ordered PbSnSeS0.5Te0.5 (Pmm2) by revTPSS (remark: doubtful: it includes the strain energy of another functional's geometry) -> ΔH_mix relative to Pb2Sn2S3Te (Pmm2) and Pb2Sn2Se3Te (Pmm2) -6.679 meV atom⁻¹